tetragonal SrFe2As2 (I4/mmm), neutral Fe vacancy, Fe-rich by r2SCAN -> formation energy before geometry optimization 0.66 eV, change in total magnetization 2.9 Bohr magnetons
cubic ScRhZn4 (F-43m), (111) slab, terminated by 3 Zn, with Rh beneath, from the bulk band edges by HSE06 -> ionization potential (IP) 3.92 eV